| compound | symmetry | case | theory | remark | result |
|---|---|---|---|---|---|
| HfF4(100) | - | ligand transfer F* + Ga(CH3)3 → CH3* + GaF(CH3)2, which hands CH3 to a top Hf atom (originally bonded to 6 F), 1.52 nm² cell | r²SCAN+rVV10 | not checked against measurements | energy of the lowest-energy bound state located relative to the separated reactants -1.32 eV; ΔE (most strongly bound state found → separated products) 2.26 eV |
| O-deficient, N-doped tetragonal Hf₀.₅Zr₀.₅O₂ (P42/nmc) with 3.12% N on anion sites and 1.56% compensating vacancies on O sites | - | clamped to the polar phase's (111) plane at -2% biaxial strain, in its own lowest orientation, one quasi-random Hf16Zr16O61N2 cell | PBEsol | the same calculation in r2SCAN+rVV10 missed its lab check; the tetragonal cell is distorted, and is tetragonal only on average; linear only in small fields; functionals disagree widely | mean static k value at fixed strain 38.2; out-of-plane static dielectric constant (constant strain, fourfold axis ~55° from the surface normal) 48.0; smallest principal component of the clamped static dielectric tensor 20.6; median principal value of the static relative permittivity tensor, constant strain 36.9; greatest principal value of the static relative permittivity tensor at zero strain change 57.2 |
| α-cristobalite SiO₂(101) surface with 4.9 single silanol groups per nm² | - | band of the O-H stretch of hydrogen-bonded OH bonded to Si (the lower in wavenumber of 2 such; one mode per cell) at the reacting site before the step Sn-O-H* + HfCl4 → Sn-O-HfCl3* + HCl (earlier: SnCl4 binds at O-H and loses Cl as HCl, then H2O replaces the grafted group's Cl with OH, releasing HCl (three times)), 1.6 nm² cell | PBEsol | - | ⟨d⟩ of the stretching bonds 1.004 Å |
| amorphous Ga-Zn oxide (Ga:Zn = 1:2) | - | O atom (bonded to 2 Ga and 1 Zn; 2.74 Å from the defect) at an O vacancy (charge +2; the missing O was bonded to 1 Ga and 2 Zn; nearest metals Zn at 1.7 Å, Ga at 2.6 Å, Zn at 3.1 Å, Zn at 3.2 Å and Ga at 3.3 Å) | HSE06 on r²SCAN geometries | such values missed their lab check; a learned potential made the glass | ¹⁷O QCC (C_Q) 3.40 MHz |
| OH/H-terminated Ge(100)-(2×1) (one of each per dimer, all OH on the same side of the dimer row) | - | C atom (in C2H5Zn; bonded to 3 H and C) of the adsorbed product of the step O-H* + ZnEt2 → O-ZnEt* + C2H6, coverage 0.78 per nm² | r²SCAN+rVV10 | the product may have lower forms | C-H bond distance 1.09 Å; bonded C–C distance 1.53 Å; height above the topmost non-hydrogen atom of the adsorbate-free surface 2.1 Å |
| amorphous In-Ga oxide (In:Ga = 1:1) | - | Ga atom (bonded to 5 O; 3.98 Å from the defect) at an O vacancy holding one H (charge -1; as H on metal; the missing O was bonded to 2 In and 2 Ga; nearest metals Ga at 1.9 Å, In at 2.1 Å, In at 2.2 Å, Ga at 2.3 Å and Ga at 3.6 Å) | r2SCAN | such values missed their lab check; a learned potential made the glass; metals trap two of the electrons, and in HSE06 such forms are almost never as stable as charge +1 | ⁷¹Ga quadrupole coupling constant (C_Q) 21.5 MHz; EFG asymmetry parameter η 0.22 |
| cadmium selenide | P6₃mc, hexagonal | arsenic on a selenium site at an I2-type (0001) stacking fault, charge -1, relative to its site in the bulk on the polar fault's lower-energy side | r²SCAN (VASP) | not checked against measurements; uncertain by about 0.01 eV from the potential step across the fault | site energy at 0.4 Å from the fault center toward the anion face (cubic stacking) 0.012 eV; E_site at d = 3.1 Å from the fault center (cation-face side, cubic layer) -0.004 eV; segregation energy E_seg (negative if favourable) in locally hexagonal stacking, 4.0 Å from the fault centre on the anion-face side 0.041 eV; segregation energy E_seg (negative if favourable) in locally hexagonal stacking, 11.1 Å from the fault centre on the anion-face side 0.051 eV |
| disilicon dinitride oxide | Cmc2₁, orthorhombic | interstitial chromium, in the lowest form on its migration path | HSE06 | the supercell may bias an open shell's anisotropy; not checked against measurements | minimum eigenvalue of the elastic dipole tensor P(q = +1), electron chemical potential at the VBM (positive for a defect that expands the host) -2.5 eV; middle eigenvalue of the elastic dipole tensor, charge state +1, EF at the valence band maximum (positive for lattice expansion) -2.0 eV; maximum eigenvalue of the elastic dipole tensor Pij for q = +1 and EF = E_VBM (positive = expansive) -0.8 eV |
| NF₃ on the 2×1 reconstructed Si(100) surface terminated by one F per dimer atom | - | coverage 0.85 per nm², intact | HSE06-D3//r²SCAN+rVV10 | not checked against measurements; at best metastable, as a reacted form is lower in r2SCAN+rVV10 | electronic adsorption energy ΔE_ads, exothermic negative -0.11 eV |
| 4H-silicon carbide | - | vacancy–boron complex (V_Si–B_C), on the hexagonal site of C and the hexagonal site of Si, net spin 0 μB at charge +1 and 1 μB at charge 0 | r2SCAN | one charge is never the lowest (negative U); the same atoms are lower as another defect; the spin is unsure; it has rearranged away from the named sites; the carrier changes its orbital on the way; from an extrapolated curve; such barriers missed their lab check, and real ones can be far lower | classical thermal barrier for electron capture from the 1D configuration-coordinate model, starting charge state +1 0.03 eV |
| one B atom on free-standing monolayer h-BN with a 21.8° tilt boundary of pentagons and heptagons, with B-B bonds | - | the relaxed defect's two sides differ, and one is called the upper | RPBE-D3(0) on r²SCAN+rVV10 geometries | barely checked against measurements | energy required to remove the atom from its most stable site to the free-atom state 2.74 eV; energy of the most stable site referenced to the pristine-sheet adatom -2.17 eV |
| the aqueous cleavage of the Si-Si bond of SiH(SiH3)2-SiH3 (a cluster model of silicon) by HF2⁻ | - | no further explicit waters, etchant at 1 mol/L, direct path with no adduct | LC-ωPBE-D3(BJ)/SMD//B3LYP-D4 | this method missed its lab check; B3LYP-D4 and ωB97M-V disagree, so the saddle may be misplaced; a lower path may exist; with so few waters the barrier may be far off | Gibbs energy of activation at 25 °C taken as the largest increase from the reactants or any preceding minimum 105.4 kJ/mol; log10 of the reaction rate per bond in 1/s from the Eyring equation at 25 °C with 1 M etchant -5.7 |
| aluminum nitride(100) surface | F4̄3m, cubic | 19.7 Å slab, relaxed in the 1×1 cell, cut between atomic planes 1.09 Å apart, with N outermost on one side and Al on the other, on the side cut with N outermost, for the Al atom 0.93 Å below the outermost atom | r2SCAN | may depend on the slab's thickness | outward displacement from the ideal bulk position 0.02 Å; magnitude of the lateral shift from the unrelaxed bulk position 0.00 Å; QTAIM atomic charge 2.40 e; d_min(Al-N) 1.814 Å; atomic magnetic moment 0.01 μ_B |
| orthorhombic Pmc2₁ MgZnO₂ with Nb at 1.3×10²¹ cm⁻³ on 6.25% of Mg sites | - | ordered alloy, periodic array of neutral dopants, at the undoped r2SCAN lattice, no spin-orbit coupling | r2SCAN | the same calculation in HSE06 missed its lab check | m_opt,a of the pristine host under rigid-band electron doping to the same carrier concentration 0.496 m₀; m*_opt along b (rigid-band model of the undoped host at the same electron density) 0.516 m₀; optical effective mass along the c axis (undoped host, rigid bands, same electron concentration) 0.505 m₀ |
| amorphous InZnO_x (In/Zn = 5/1) | - | O atom (bonded to 2 In and 2 Zn; 2.89 Å from the defect) at an O vacancy holding one H (charge +1; as H on metal; the missing O was bonded to 3 In; nearest metals In at 2.0 Å, In at 2.3 Å, In at 2.3 Å, Zn at 3.0 Å and In at 3.4 Å) | LAK on r²SCAN geometries | such values missed their lab check; a learned potential made the glass | ¹⁷O QCC (C_Q) -1.91 MHz |
| SiH₂I₂(g) + Si(CH₃)₃(N(CH₃)₂)(g) → SiH₂IN(CH₃)₂(g) + SiI(CH₃)₃(g) | - | - | r²SCAN-D4//ωB97X-D3(BJ) | not checked against measurements | activation enthalpy ΔH‡ at 298 K for the singlet pathway from isolated reactants 92.9 kJ/mol |
| zinc-blende ZnS | - | interstitial cobalt, in the growth that favours it most, with chemical potentials relative to the elements of 0 eV for Co | r²SCAN with HSE06 band edges | a lower state may be missing; not checked against measurements | defect formation energy at the valence band maximum (q = +2) -0.50 eV; defect formation energy at the valence band maximum (q = +1) 0.33 eV; defect formation energy at the valence band maximum (q = 0) 3.15 eV; defect formation energy at the valence band maximum (q = -1) 6.51 eV; formation energy for EF in the middle of the band gap 2.02 eV |
| Se-substituted GaAlAs₂ (P-4m2, 1.56% of As atoms replaced, dopant density 3.4×10²⁰ cm⁻³) | - | ordered alloy, periodic array of neutral dopants, at the undoped r2SCAN lattice, no spin-orbit coupling | r2SCAN | not checked against measurements; the sampled k-points may miss some valleys | Fermi level relative to the conduction band minimum of the undoped host at the same electron concentration with a jellium background 0.355 eV |
| tungsten carbide | P6̄m2, hexagonal | vacancy-assisted iron migration, on W's site, paired with a vacancy of W | RPBE on r²SCAN geometries | - | local magnetic moment on Fe in the transition state 0.59 μ_B |
| antipolar Pbca-Hf₀.₂₅Zr₀.₇₅O₂ with 3.12% of the host cations replaced by silicon | - | stress-free, one quasi-random Zr24Hf7SiO64 cell | r²SCAN+rVV10 | - | average Bader charge of Si 3.27 e; average Bader charge of Zr 2.69 e; average Bader charge of Hf 2.73 e; average Bader charge of O -1.36 e |
| amorphous Ga₂O₃ (a-Ga₂O₃) | - | Ga atom (bonded to 4 O at 1.83 to 1.92 Å) (the lower in coupling of 2 such), defect-free, quenched sample 6 | HSE06 on r²SCAN geometries | such values missed their lab check; a learned potential made the glass; the sign means little, as η is near 1 | ⁷¹Ga quadrupole coupling constant (C_Q) -19.1 MHz |
| (V_O + 2H) defect near the interface of Si₄O₅N₂ with the Si(001) substrate | - | 4.7 Å into the amorphous Si4O5N2 from interface 1 | HISS | one site in one model; one charge is only metastable; the passivant doesn't stay bonded at the defect; the defect moves or rebonds away from this site; its rebonding leaves an atom further out short of a bond; its depth differs with its charge; the same calculation in HSE06 missed its lab check | trap energy ET − EV for the +4/0 transition, referenced to the Si valence band -1.17 eV |
| m-hafnia | - | yttrium–carbon complex (Y_Hf–C_O), charge +2, spin 1/2, on the O site with 3 Hf at a mean 2.08 Å, about C1 symmetry, nucleus: C with 2 O at 1.37 to 1.41 Å, 2 Hf at 2.30 to 2.52 Å and 1 Y at 2.66 Å, part of the defect and with the most spin | r²SCAN on HSE06 geometries | - | net unpaired spin inside the atomic Voronoi polyhedron 0.538 electrons |
| lone Ir ad-atom on Os(0001) | - | - | transition-state theory on PBEsol with r²SCAN+rVV10's prefactor | the same calculation in r2SCAN+rVV10 missed its lab check on barriers | site-to-site jump frequency per path along the easiest direction at 25 °C 8.2 s⁻¹; site-to-site jump frequency per path along the easiest direction at 100 °C 1700 s⁻¹; site-to-site jump frequency per path along the easiest direction at 250 °C 770000 s⁻¹; site-to-site jump frequency per path along the easiest direction at 400 °C 2.3e+07 s⁻¹ |
| reaction Zr(C2H4)CpCl2* → ZrCpCl2* + C2H4* on Al-terminated D023-ZrAl3(110) | - | - | r²SCAN+rVV10//rev-vdW-DF2 | this method puts whole depositions too far uphill | surface reaction energy ΔE, each adsorbate in its own cell -0.33 eV |
| bare Cu(111) | - | In atom (bonded to 3 C, and to 3 Cu of the surface) of intact adsorbed InCp, coverage 1.14 per nm² | RPBE ΔSCF on r²SCAN+rVV10 geometries | its lab check passed, but had no case like this; its calibration, in a metal, may not carry over | In 3d5/2 BE (vs. EF, one-point calibration to experiment) 444.30 eV |
| amorphous InGaO_x (In/Ga = 1/2) | - | O atom (neighbours Ga at 1.88 Å (which has 5 O), Ga at 2.08 Å (5 O), In at 2.17 Å (5 O), In at 2.34 Å (5 O); 1.56 Å from the defect) at an O vacancy (charge +2; the missing O was bonded to 2 In and 1 Ga; nearest metals Ga at 2.0 Å, In at 2.1 Å, In at 2.5 Å, In at 3.0 Å and In at 3.2 Å) | r²SCAN ΔSCF | not checked against measurements; a learned potential made the glass; without the cell's charged background, about 0.2 eV higher per unit of positive charge | EB(O 1s) − ⟨EB(O 1s, defect-free film)⟩ 0.52 eV |
| an Al vacancy near the interface of pseudomorphic Al0.5Ga0.5N on GaN(0001) | - | 1.0 Å into the Al0.5Ga0.5N from interface 2, the N face, (000-1), of GaN against Al0.5Ga0.5N, at a site bonded to 4 N, Fermi level at the VBM of GaN, against fcc Al | r2SCAN | one site in one model; not checked against measurements | E^f (q = 0) 9.38 eV; E^f (q = -1) 10.22 eV; E^f (q = -2) 11.50 eV; E^f (q = -3) 13.10 eV |
| cleavage of the Ge–Ge bond in the Ge cluster model GeH(OH)₂-GeH₃ by aqueous NH₂O⁻ | - | 3 further explicit waters, etchant at 1 mol/L, associative path | LC-ωPBE-D3(BJ)/SMD//B3LYP-D4 | this method missed its lab check; no saddle was found, so a constrained structure stands in for it | Gibbs free energy of the first transition state (Ge-O bond formation) relative to the separated reactants at 25 °C 21.6 kJ/mol |
| WSi2 | I4/mmm | P migration by the interstitial mechanism, on the way P takes a site of Si and pushes that atom out, in the slowest direction, within the (001) plane | RPBE + harmonic transition-state theory on rescaled r²SCAN geometries and vibrations | not checked against measurements; most of the impurity would be trapped at vacancies, so a measured diffusivity would be lower; reaching this path from the most stable site may cost more | log₁₀[D(100 °C)/(m² s⁻¹)] -22.3; log₁₀[D(400 °C)/(m² s⁻¹)] -15.3; log₁₀[D(800 °C)/(m² s⁻¹)] -12.1; diffusion activation energy Q (from the slope of the Arrhenius plot at 400 °C) 1.15 eV; log10 of the diffusion pre-exponential factor D0 (m²/s) at 400 °C -6.7 |
| the gas-phase dissociation Ti(SiH3)(NMe2)3⁺ (rearranged) → Ti(NMe2)3 + SiH3⁺ | - | - | ωB97M-V//ωB97X-D3(BJ) | not checked against measurements | ΔE_diss(0 K) 4.50 eV |
| Ni | Fm-3m | kink in the B step (close-packed, with a triangular microfacet) on the (111) surface, unreconstructed, from the vicinal (13 15 7) surface with kinks 8.6 Å apart and terraces 7.1 Å wide | RPBE on rescaled PBEsol geometries | the same calculation in r2SCAN+rVV10 missed its lab check | kink energy 190 meV; average distance between independent, thermally generated kinks as estimated at 25 °C 200 nm; average distance between independent, thermally generated kinks as estimated at 200 °C 13 nm; average distance between independent, thermally generated kinks as estimated at 400 °C 3.5 nm |